compound; symmetry; method; remark; result; measured
BaMgSiO4 (barium magnesium orthosilicate); P63; r2SCAN+U ΔSCF, scaled to measurement; -; estimated energy of the first Ce³⁺ 4f–5d absorption band 3.75 eV; -
Y3NbN4; Cmmm; r2SCAN meta-GGA; -; "ρ 6.48 g/cc; formation energy with respect to competing phases 72 meV per atom; E_coh 6.48 eV/atom; electronic DOS g(E_F) 0.23 per eV per atom"; -
Ni7Si; Fm-3m; r2SCAN meta-GGA; -; "rigidity modulus 104 GPa; Young modulus 271 GPa"; -
Cd4Mg4S5Se3(201) surface; P-4m2; r2SCAN meta-GGA; may be polar; surface formation energy 0.6 J/m²; -
La2MoO6; I41/acd; r2SCAN+U; -; ΔH_f -3.2 eV/atom; -
P7Pd12Y2; P-6; r2SCAN+rVV10; -; ΔH_f -0.7 eV/atom; -
CuZn3Zr5; I4mm; r2SCAN meta-GGA; -; "ρ 7.05 g/cc; formation energy with respect to competing phases 19 meV per atom; E_coh 4.32 eV/atom; electronic DOS g(E_F) 0.47 per eV per atom"; -
LaNiSn2(131) surface; Cmcm; r2SCAN meta-GGA; on (131), next to La and Ni; energy of dissociatively adsorbed CH4 with adjacent fragments, using the r²SCAN functional 0.57 eV; -
C3GeTi4; R-3m; r2SCAN meta-GGA; -; "ρ 5.28 g/cc; formation energy with respect to competing phases 31 meV per atom; E_coh 6.61 eV/atom; electronic DOS g(E_F) 0.26 per eV per atom"; -
MoNb3S8Tm(001) surface; Cmcm; RPBE; -; "oxygen adsorption energy calculated with the RPBE functional 0.07 eV; adsorption energy of CO calculated with the RPBE functional -0.68 eV; RPBE adsorption energy difference ΔE_O − ΔE_CO 0.75 eV"; -
H2K11La9O18; C2/m; r2SCAN meta-GGA; -; ΔH_f -2.6 eV/atom; -
O12ScY7; C2/c; HSE06 hybrid DFT; -; calculated smallest direct gap 5.57 eV; -
B9Mn8Si2V; Cmcm; r2SCAN meta-GGA; the magnetic order is undecided; "max. atomic moment 2.32 μB; lowest energy among non-FM spin configurations, referenced to FM -12 meV per magnetic atom"; -
Mg9Zn2GaSe12; Cm; HSEsol; -; calculated energy gap 1.2 eV; -
Hf4N5Rb; R3m; r2SCAN meta-GGA; -; "rigidity modulus 107 GPa; Young modulus 266 GPa"; -
CsSe6Zr3; C2/m; r2SCAN meta-GGA; -; "ρ 4.34 g/cc; formation energy with respect to competing phases -11 meV per atom; E_coh 4.95 eV/atom; electronic DOS g(E_F) 0.38 per eV per atom"; -
half-Heusler ScNiSb; F-43m; HSE06 hybrid DFT; -; calculated smallest direct gap 1.55 eV; -
Mn2Si2Y; I4/mmm; r2SCAN meta-GGA; -; calculated energy gap 0.0 eV; -
ZnO; F-43m; r2SCAN+rVV10; -; "ρ 5.78 g/cc; formation energy with respect to competing phases 9 meV per atom; E_coh 3.92 eV/atom"; "ZnO (wurtzite, P63mc): cohesive energy 3.76 eV per atom; ZnO (zincite, P63mc): density 5.61 g/cm³"
Ge2NiO6; P42/mnm; r2SCAN+rVV10; -; ΔH_f -1.5 eV/atom; -
Ag16Cd8Ge7RuS32; P1; r2SCANh; -; ΔH_f -0.5 eV/atom; -
N17O7SbZr15; P1; r2SCAN meta-GGA; -; B_0 208 GPa; -
Mg2Ni2O9Ta2(100) surface; Pbcn; r2SCAN+U; -; ionisation energy 6.2 eV; -
AlSbTeZn; Pmn21; r2SCAN meta-GGA; -; "ρ 4.89 g/cc; formation energy with respect to competing phases 9 meV per atom; E_coh 2.88 eV/atom"; -